First-principles data

cubic Ti₃In (Fm3̄m), In_Ti[0] (next to 4 In and 4 Ti), simulation box of 32 atoms / BEEF-vdW / density of states within about 0.4 eV of the Fermi level: 1.248 states/eV per atom / spin polarisation near the Fermi level: -12.13 % / largest spin moment on one atom: 1.101 μB
hexagonal TiIrGe (P6̄m2), V_Ti[0], simulation box of 36 atoms / HSE06 (remark: doubtful: the average over energy may be far from the value at the Fermi level itself, and can even change the other way) / density of states within about 0.4 eV of the Fermi level: 0.503 states/eV per atom
hexagonal Mn₂ZnC (P6₃/mmc) / LDA / density of states within about 0.4 eV of the Fermi level: 0.788 states/eV per atom / spin polarisation near the Fermi level: 16.91 % / largest spin moment on one atom: 1.774 μB
monoclinic Ca₃Cu₇Zn₂ (C2/m) / PBEsol / density of states within about 0.4 eV of the Fermi level: 0.468 states/eV per atom